Simulation summary

Q: What does r²SCAN+rVV10 give for C12H8O4Pb [No. 15]?
A: The average Bader volume per Pb atom is 25.3 Å³, the average Bader volume per H atom is 5.7 Å³, the average Bader volume per C atom is 10.0 Å³ and the average Bader volume per O atom is 16.3 Å³.

Task: estimate the r2SCAN meta-GGA result for Ti3FeRh2 [No. 65].
Answer: average Bader volume per Ti atom 9.7 Å³, average Bader volume per Fe atom 16.2 Å³ and average Bader volume per Rh atom 20.2 Å³

Task: estimate the r2SCAN meta-GGA result for YInGa2 [No. 123].
Answer: average Bader volume per Y atom 15.9 Å³, average Bader volume per In atom 23.8 Å³ and average Bader volume per Ga atom 22.1 Å³

Q: What does r2SCAN meta-GGA give for Ni6SbSe2 [No. 107]?
A: The average Bader volume per Ni atom is 11.3 Å³, the average Bader volume per Sb atom is 16.3 Å³ and the average Bader volume per Se atom is 20.6 Å³.

Task: estimate the r²SCAN+rVV10 result for CsTl2F3 [No. 26].
Answer: average Bader volume per Cs atom 30.3 Å³, average Bader volume per Tl atom 30.4 Å³ and average Bader volume per F atom 16.0 Å³

Task: estimate the r²SCAN+rVV10 result for Nb2Se3 [P21/m].
Answer: average Bader volume per Nb atom 14.7 Å³ and average Bader volume per Se atom 26.8 Å³

Q: What does r²SCAN+rVV10 give for SrPt3Bi3 [No. 176]?
A: The average Bader volume per Sr atom is 18.0 Å³, the average Bader volume per Pt atom is 24.8 Å³ and the average Bader volume per Bi atom is 28.2 Å³.

Q: What does r²SCAN+rVV10 give for CaAcInBr6 [No. 163]?
A: The average Bader volume per Ca atom is 13.7 Å³, the average Bader volume per In atom is 32.3 Å³, the average Bader volume per Ac atom is 25.8 Å³ and the average Bader volume per Br atom is 43.7 Å³.

Q: What does r²SCAN+U give for TlIn2UI6 [No. 146]?
A: The average Bader volume per Tl atom is 34.6 Å³, the average Bader volume per In atom is 34.3 Å³, the average Bader volume per U atom is 24.7 Å³ and the average Bader volume per I atom is 54.2 Å³.

Task: estimate the r2SCAN meta-GGA result for Y5Ir3 [No. 130].
Answer: average Bader volume per Y atom 16.6 Å³ and average Bader volume per Ir atom 35.3 Å³

Task: estimate the r2SCAN meta-GGA result for Heusler Cu2TiIn.
Answer: average Bader volume per Cu atom 15.3 Å³, average Bader volume per Ti atom 11.0 Å³ and average Bader volume per In atom 18.0 Å³

Task: estimate the r2SCAN meta-GGA result for LaY3Ru [P-1].
Answer: average Bader volume per La atom 34.6 Å³, average Bader volume per Y atom 27.9 Å³ and average Bader volume per Ru atom 35.4 Å³

Task: estimate the r2SCAN meta-GGA result for La2RhGa12 [No. 125].
Answer: average Bader volume per La atom 22.8 Å³, average Bader volume per Rh atom 20.0 Å³ and average Bader volume per Ga atom 18.8 Å³

Q: What does r2SCAN meta-GGA give for Gd2(CN2)NCl [No. 65]?
A: The average Bader volume per Gd atom is 16.0 Å³, the average Bader volume per C atom is 6.2 Å³, the average Bader volume per N atom is 15.5 Å³ and the average Bader volume per Cl atom is 28.0 Å³.

Q: What does r2SCAN meta-GGA give for Ba3InAl2O8 [No. 12]?
A: The average Bader volume per Ba atom is 23.5 Å³, the average Bader volume per In atom is 11.1 Å³, the average Bader volume per Al atom is 3.5 Å³ and the average Bader volume per O atom is 15.6 Å³.

Task: estimate the r2SCAN meta-GGA result for Sr2Cu(BO3)2 [No. 14].
Answer: average Bader volume per Sr atom 16.8 Å³, average Bader volume per Cu atom 11.6 Å³, average Bader volume per B atom 1.5 Å³ and average Bader volume per O atom 14.6 Å³

Task: estimate the r2SCAN meta-GGA result for MgFeAs [No. 129].
Answer: average Bader volume per Mg atom 6.0 Å³, average Bader volume per Fe atom 13.6 Å³ and average Bader volume per As atom 29.0 Å³

Q: What does r2SCAN meta-GGA give for Ba3Pd2Zn9 [Immm]?
A: The average Bader volume per Ba atom is 27.3 Å³, the average Bader volume per Pd atom is 21.2 Å³ and the average Bader volume per Zn atom is 21.0 Å³.

Task: estimate the r2SCAN meta-GGA result for TaV3Ru6 [No. 11].
Answer: average Bader volume per Ta atom 13.5 Å³, average Bader volume per V atom 8.9 Å³ and average Bader volume per Ru atom 16.5 Å³

Q: What does r2SCAN meta-GGA give for PrBS3 [No. 33]?
A: The average Bader volume per Pr atom is 19.3 Å³, the average Bader volume per B atom is 4.1 Å³ and the average Bader volume per S atom is 26.9 Å³.

Task: estimate the r2SCAN meta-GGA result for HfCo2Si2 [No. 139].
Answer: average Bader volume per Hf atom 13.2 Å³, average Bader volume per Co atom 12.8 Å³ and average Bader volume per Si atom 13.3 Å³

Q: What does r2SCAN meta-GGA give for NaPtCd2 [No. 225]?
A: The average Bader volume per Na atom is 7.8 Å³, the average Bader volume per Pt atom is 26.4 Å³ and the average Bader volume per Cd atom is 20.2 Å³.

Q: What does r2SCAN meta-GGA give for SrPd8Cu4 [No. 139]?
A: The average Bader volume per Sr atom is 16.4 Å³, the average Bader volume per Pd atom is 16.9 Å³ and the average Bader volume per Cu atom is 11.8 Å³.

Task: estimate the r2SCAN meta-GGA result for KAsP2O8 [P-3].
Answer: average Bader volume per K atom 21.2 Å³, average Bader volume per As atom 5.5 Å³, average Bader volume per P atom 2.8 Å³ and average Bader volume per O atom 15.0 Å³